Computed values

SOGGA11-X gives Li₂Al₂SeS₃ in Amm2 (P1 ordering, 50% unlike pairs) (remark: doubtful: it includes the strain energy of another functional's geometry) an energy relative to the C2 order of 135.8 meV/atom.
mBEEF gives ordered Zr₀.₅Ti₀.₅N in P2/m (remark: doubtful: it includes the strain energy of another functional's geometry) an energy relative to the C2 order of 18.20 meV/atom.